DFT results

## amorphous GaZnO_x (Ga/Zn = 5/1), Ga atom (bonded to 5 O; 2.73 Å from the defect) at interstitial H (charge -1; as H on metal; nearest metals Ga at 1.6 Å, Ga at 2.7 Å, Ga at 3.2 Å, Ga at 3.2 Å and Zn at 3.4 Å)
DFT (r2SCAN) results
remark: not checked against measurements; a learned potential made the glass; usually not the lowest form at this charge; includes a lasting rearrangement of the glass; without the cell's charged background, about 0.2 eV higher per unit of positive charge; with the core hole its sign may differ
initial-state Ga 1s binding-energy shift (relative to its element's mean in the defect-free film): -0.24 eV
initial-state Ga 1s binding-energy shift (relative to the same atom without the defect): 0.01 eV

## gas-phase abstraction channel Cu(iPr-amd) + O → Cu(CH3CH(CH3)NC(CH3)NC(CH3)CH3) + OH, iPr-amd: N,N'-diisopropylacetamidinate
ωB97X-D3(BJ) results
Hirshfeld charge on the Cu in the first product: 0.34 e
O-H distance (new bond in the second product): 0.98 Å
O-H Mayer bond order (new bond in the second product): 0.99
Hirshfeld charge on the O in the second product: -0.17 e

## SiH4* dissociation into SiH3* and H* on Si-terminated CoSi2(111) with 9.9 preadsorbed Cl atoms per nm², 1.12 nm² surface supercell
optB88-vdW//rev-vdW-DF2 results
remark: the same calculation in rev-vdW-DF2 missed its lab check on clean surfaces' barriers; the surface itself rearranges; the layer has a lower arrangement that the search missed; the layer rearranges into a higher form than its reference, and a lower one may exist; may include a further rebuilding of the surface
activation barrier from the adsorbed reactant: 1.19 eV

## amorphous In-Ga-Zn oxide (In:Ga:Zn = 1:4:1), O atom (neighbours Ga at 1.79 Å (which has 4 O), Ga at 1.84 Å (4 O), Ga at 1.93 Å (5 O); 2.23 Å from the defect) at an O vacancy (charge +2; the missing O was bonded to 3 Ga; nearest metals Ga at 2.4 Å, Ga at 2.7 Å, Ga at 2.9 Å, Ga at 3.3 Å and Ga at 3.5 Å), 1 eV broadening, energy scale calibrated to ZnO's measured peak
r²SCAN with half a core hole results
remark: such values missed their lab check; a learned potential made the glass
onset of the O K-edge absorption (where the cross-section reaches 0.25 Mb): 533.45 eV
centroid of the O K-edge absorption (over 528 to 548 eV): 539.48 eV
peak energy of the O K-edge absorption (1st of 2 peaks): 536.6 eV
peak energy of the O K-edge absorption (2nd of 2 peaks): 540.4 eV

## α-quartz SiO2(0001) with 9.7 geminal silanols per nm², after adding 2.8 HF per nm², one impact of a neutral 25 eV Ar atom, incident along the normal, on a line that passes 1.49 Å from H 2.4 Å above the top and 1.65 Å from O 1.6 Å above the top, slab at 0 K
r²SCAN molecular dynamics results
remark: the total energy wasn't well conserved; one trajectory, not a mean
greatest recoil energy of any of the slab's Si atoms: 2.28 eV
greatest recoil energy of any of the slab's O atoms: 8.41 eV
greatest recoil energy of any of the slab's H atoms: 0.44 eV
greatest recoil energy of any of the slab's F atoms: 0.17 eV

## zinc-blende CdTe (F-43m), Tc on Cd's site, net spin 4 μB at charge +1 and 5 μB at charge 0
HISS + one-dimensional multiphonon theory with HSE06 coupling results
remark: the spin is unsure; from an extrapolated curve; such values missed their lab check badly, and real capture can be far faster
direct multiphonon capture cross-section at 300 K (hole capture at charge 0): 9.7e-15 cm²

## reaction Ti(N(CH3)2)2Cl2(g) + 3 SiH3Cl(g) → TiSi2(s) + 2 CH3NCH2(g) + SiCl2(g) + 4 H2(g) + 3 HCl(g)
optB88-vdW//rev-vdW-DF2 results
remark: this method missed its lab check, putting depositions too far uphill
electronic reaction energy: 6.77 eV
reaction free energy with each gas at 1 bar (200 °C): 2.70 eV
reaction free energy with each gas at 1 bar (300 °C): 1.97 eV
reaction free energy with each gas at 1 bar (400 °C): 1.23 eV

## amorphous Ga2O3, Ga atom (bonded to 4 O; 2.67 Å from the defect) at an O vacancy (charge 0; the missing O was bonded to 2 Ga; nearest metals Ga at 1.4 Å, Ga at 1.6 Å, Ga at 2.7 Å, Ga at 3.6 Å and Ga at 3.6 Å)
DFT (r2SCAN) results
remark: not checked against measurements; a learned potential made the glass; with the core hole its sign may differ
initial-state Ga 1s binding-energy shift (relative to its element's mean in the defect-free film): 0.31 eV
initial-state Ga 1s binding-energy shift (relative to the same atom without the defect): 0.17 eV

## single Zn atom adsorbed at an A-type, square-microfaceted step of Rh(111)
transition-state theory on PBEsol results
remark: the same calculation in r2SCAN+rVV10 missed its lab check on barriers; the prefactor is assumed, and may be tenfold off
rate per path of descending the step by exchange (25 °C): 0.047 s⁻¹
rate per path of descending the step by exchange (100 °C): 26 s⁻¹
rate per path of descending the step by exchange (250 °C): 33000 s⁻¹
rate per path of descending the step by exchange (400 °C): 1.8e+06 s⁻¹

## ceria (CeO2), Ag on Ce's site, in the growth that favours it most, with chemical potentials relative to the elements of 0 eV for Ag and -8.97 eV for Ce
r²SCAN with HSE06 band edges results
remark: not checked against measurements
formation energy with Fermi level at valence band top (charge -2): 7.60 eV
formation energy with Fermi level at valence band top (charge -3): 9.57 eV
formation energy with Fermi level in mid gap: 3.87 eV

## LiNbO3-type lithium tantalate, Cu_Ta center
DD-RSH-CAM results
remark: less sure for a partly filled d or f shell; a charge may not be stable; this method missed its lab check
transition level above valence band (-3/-4): 6.34 eV
transition level below conduction band (-3/-4): 0.20 eV

## an O vacancy near the interface of amorphous SiO2 on amorphous InGaZnO4, 0.1 Å into the amorphous SiO2 from interface 2
hybrid DFT (HSE06) results
remark: one site in one model; a metastable level; this method missed its lab check
transition level above valence band of amorphous InGaZnO4 (+1/0): 1.33 eV

## bare zinc-blende ZnS(110), etch step Br2(g) → Br (on 1 S) + Br (on 2 Zn) (Br2 breaking its Br-Br bond), 1.22 nm² cell
RPBE//r²SCAN+rVV10 results
remark: not checked against measurements
adsorption energy before reaction (negative if bound): -0.04 eV
reaction energy (from the separated reactants to the product): 0.36 eV

## Cl-doped wurtzite CdS (P6₃mc) with Cl on 2.78% of the S sites (5.5×10²⁰ cm⁻³), neutral dopants in a periodic supercell, lattice constants fixed at the undoped r2SCAN+rVV10 values, without SOC
DFT (r2SCAN) results
remark: the same calculation in HSE06 missed its lab check
Fermi level above the valence band edge: 2.557 eV
rise of the absorption edge: 1.042 eV
optical effective mass of the electrons: 0.379 m_e
unscreened plasma energy: 1.42 eV

## the reaction CHNH2* → CHNH* + H* on Al/Cu-terminated η2-CuAl(001) (axes b < c < a)
rev-vdW-DF2 results
N-H distance in the transition state (breaking bond): 1.29 Å
magnitude of the transition state's imaginary frequency (rigid slab): 1115 cm-1
net Bader charge on the adsorbate in the transition state: -1.32 e
zero-point correction to the forward barrier: -0.19 eV

## amorphous GaZnO_x (Ga/Zn = 2/1), O atom (bonded to 3 Ga; 2.84 Å from the defect) at an O vacancy holding one H (charge -1; as H on metal; the missing O was bonded to 2 Ga and 1 Zn; nearest metals Ga at 1.4 Å, Zn at 1.8 Å, Ga at 2.2 Å, Ga at 3.1 Å and Ga at 3.2 Å)
DFT (r2SCAN) results
remark: such values missed their lab check; a learned potential made the glass; metals trap two of the electrons
quadrupole coupling C_Q of ¹⁷O: 6.26 MHz
field-gradient asymmetry η: 0.35